Task: estimate the rev-vdW-DF2 on r²SCAN+rVV10 geometries result for single Hf adatom on a free-standing pristine 1H-WSe₂ monolayer (remark: not checked against measurements; the highest hop lies on one face, not in the crossing; assumes that the spin changes freely; a lower state that displaces an atom of the sheet isn't counted).
Answer: through-plane migration barrier across the sheet from the deepest site 1.11 eV

Task: estimate the BEEF-vdW on rev-vdW-DF2 geometries result for an ordered monolayer of the sulfonic acid C18H38O3S (R-SO3H → RSO3* + H*, R = octadecyl, H* on a surface anion) on clean monoclinic HfO₂(-111) (surface density 4.58 molecules per nm², 2 in each cell) (remark: not checked against measurements).
Answer: ΔE_rxn per molecule (vs uncoated surface + gas, negative if favourable) -2.66 eV